Calculated properties

- Si(CH3)(NH2)2-NHSiH3 + NH4⁺/F⁻ (aqueous Si–N cleavage, SiCN cluster model), 3 more waters included explicitly, 1 mol dm⁻³ etchant with its components already associated, proceeds associatively: r2SCAN-D4/SMD//B3LYP-D4 (remark: this method missed its lab check; probably overstates the barrier, as another protonated group would leave first; ωB97M-V's Si-N barriers are far below those from measured etch rates) activation free energy at 25 °C (largest rise from the reactants or any earlier minimum) 55.0 kJ/mol, log10 k (Eyring, per bond, k in s⁻¹, 25 °C, 1 M preassociated etchant) 3.2
- gas-phase Rh(C2H4)2(acac) + HF oxidative addition yielding RhH(C2H4)2(acac)F, acac: acetylacetonate: transition-state theory with Eckart tunneling on ωB97M-V//ωB97X-D3(BJ) (remark: this method missed its lab check on rates; may be far slower at low pressure) log10 rate constant (cm3 molecule-1 s-1, 100 °C, high-P limit) -34.6, log10 rate constant (cm3 molecule-1 s-1, 200 °C, high-P limit) -30.0, log10 rate constant (cm3 molecule-1 s-1, 300 °C, high-P limit) -27.0, log10 rate constant (cm3 molecule-1 s-1, 400 °C, high-P limit) -24.8
- Pd2Si (P-62m), In migration by the vacancy mechanism, on Pd's site, paired with a vacancy of Pd: DFT-r2SCAN Bader charge of In in the lowest-energy configuration 0.65 e, In magnetic moment in the lowest-energy configuration 0 μB, ground-state relaxation volume 8.2 Å^3, d_min(In-Pd) in the lowest-energy configuration 2.66 Å, d_min(In-Si) in the lowest-energy configuration 2.80 Å
- hydroxylated (0001) surface of hexagonal La2O3 with 10.0 OH groups per nm², adsorbed product of the step OH* + HCOOH → O2CH* + H2O, surface concentration Γ = 0.83 nm⁻²: r2SCAN on r2SCAN+rVV10 geometries (remark: one of several forms of this termination; the surface is metastable, as it has a lower form; the product may have lower forms) vacuum level with the adsorbate relative to that of the adsorbate-free surface 0.11 eV
- amorphous indium-gallium oxide (1:5 In:Ga), Ga atom (bonded to 4 O at 1.79 to 1.91 Å), pristine structure from quench run 8: HSE06 on r2SCAN geometries (remark: such values missed their lab check; a learned potential made the glass) ⁷¹Ga C_Q -21.4 MHz
- amorphous indium-zinc oxide (1:5 In:Zn), O atom (bonded to 4 Zn; 3.84 Å from the defect) at interstitial H (charge +1; as a hydroxyl; nearest metals Zn at 2.2 Å, Zn at 2.4 Å, Zn at 2.6 Å, Zn at 2.7 Å and In at 2.8 Å): DFT-r2SCAN (remark: not checked against measurements; a learned potential made the glass; without the cell's charged background, about 0.2 eV higher per unit of positive charge; with the core hole its sign may differ) O 1s binding energy shift in the initial-state approximation, relative to the O mean in the pristine film -0.12 eV, O 1s binding energy shift in the initial-state approximation, relative to the same atom without the defect 0.06 eV
- amorphous indium-gallium oxide (2:1 In:Ga), Ga atom (bonded to 5 O; 3.65 Å from the defect) at interstitial H (charge +1; as a hydroxyl; nearest metals In at 2.6 Å, In at 2.8 Å, In at 2.8 Å, Ga at 3.3 Å and In at 3.6 Å): HSE06 on r2SCAN geometries (remark: such values missed their lab check; a learned potential made the glass) ⁷¹Ga C_Q -17.3 MHz
- tetragonal copper dialuminide (#140), free-standing (110) slab, 3.11 nm thick,, 29 atomic layers, Al termination on both faces, as-cut d12 = 1.35 Å to the subsurface Al layer, ordered N overlayer on the top face, coverage 4.9 atoms nm⁻², T = 300 K, I ∥ [001]: PBEsol on rescaled r2SCAN geometries (remark: not checked against measurements) ballistic conductance per unit width at E − EF = -0.2 eV 25.8 G₀/nm, ballistic conductance per unit width at E − EF = -0.1 eV 25.1 G₀/nm, ballistic conductance per unit width at E − EF = +0.1 eV 25.5 G₀/nm, ballistic conductance per unit width at E − EF = +0.2 eV 26.3 G₀/nm
- HCl-assisted aqueous H2O2 oxidation of Si-H in the Si(SiH3)2F-H model cluster of silicon, 3 extra explicit H2O, preassociated etchant at 1 mol/L, multistep oxidation: DLPNO-CCSD(T)/CBS//B3LYP-D4 plus ωB97M-V/SMD solvation (remark: this method missed its lab check; the change with temperature is unreliable) log10 k (Eyring, per bond, k in s⁻¹, 80 °C, 1 M preassociated etchant) -5.6
- the reaction Hf(N(CH3)2)* + H* → Hf* + HN(CH3)2* on Hf/N-terminated HfN(100): RPBE//rev-vdW-DF2 (remark: the saddle is only one stage's, and another may be higher; DFT didn't follow the whole path) E_act vs. separately adsorbed reactants 1.82 eV
- reaction NiCp(NO)* → Ni(NO)* + (Cp)* on Al/Ni-terminated NiAl(110) precovered with 2.1 CH3CH(CH2)CH3 per nm², 0.94 nm² surface supercell: harmonic transition-state theory on RPBE//rev-vdW-DF2 (remark: a lower path may have been missed; DFT didn't follow the whole path; may be too fast, as any rise to the separated fragments isn't counted) log10 of the forward rate coefficient in s⁻¹ at 200 °C -14.4, log10 of the forward rate coefficient in s⁻¹ at 300 °C -9.5, log10 of the forward rate coefficient in s⁻¹ at 400 °C -6.1, log10 of the reactive sticking coefficient at 300 °C, neglecting site blocking by the layer -25.4
- monoclinic hafnium oxide (#14), F_O-In_Hf, most stable geometry for each charge state: DFT-HSE06 (remark: the supercell may bias an open shell's anisotropy; not checked against measurements) ∂E^f/∂ε_biax, (001) plane, tensile ε > 0, q = +1, EF = VBM -39 meV/%, dE_f/dε (uniaxial stress ∥ [100], tensile ε > 0, q = +1, EF = E_VBM) -8 meV/%
- bare cubic TaN(100), distorted, surface Ta atom (bonded to 5 N, and to Cl of the adsorbate; 0.6 Å below the adsorbate-free surface's top heavy atom; one of 3 alike) beside intact adsorbed SiHCl3, coverage 0.65 per nm²: r2SCAN on r2SCAN+rVV10 geometries (remark: the thin slab distorts; the surface is metastable, as it has a lower form; partly dissociated, with a bond stretched by over 18%; at best metastable, as a reacted form is lower) Ta Bader charge (ground state) 1.91 e, Bader charge of Ta with the core hole (hole charge included) 1.42 e, initial-state ΔBE(Ta 4f7/2) range across like atoms (max − min) 0.21 eV
- rutile germanium dioxide (#136), Ir_Ge defect, charge 0, spin 1/2, about D2h symmetry, nucleus: O with 2 Ge at 1.88 Å and 1 Ir at 1.94 Å, 1.94 Å from the atom with the most spin, mean of 2 alike: DFT-HSE06 smallest-magnitude principal value of the ¹⁷O hyperfine tensor 7.63 MHz, ¹⁷O HFC principal value Aii (second largest in magnitude) 8.72 MHz, principal component of A(¹⁷O) with the largest absolute value -36.5 MHz, core contribution to the ¹⁷O Fermi contact term 11.7 MHz
- gaseous PtF(acac), name: (acetylacetonato)fluoroplatinum: binary-encounter-Bethe (BEB) theory on Hartree-Fock orbitals with an ωB97M-V threshold (remark: not checked against measurements) total electron impact ionisation cross-section at 70 eV 19.2 Å², total electron impact ionisation cross-section at 100 eV 19.4 Å², total electron impact ionisation cross-section at 200 eV 16.4 Å², total electron impact ionisation cross-section at 500 eV 10.1 Å², total electron impact ionisation cross-section at 1000 eV 6.26 Å²
- adsorbed F on the (0001) surface of ferromagnetic Co, F coverage 2.1 atoms/nm², lowest-energy site: rev-vdW-DF2 (remark: this method missed its lab check on pure metals) chemisorption energy of F relative to HF(g) − ½ H2(g), negative if exothermic -0.62 eV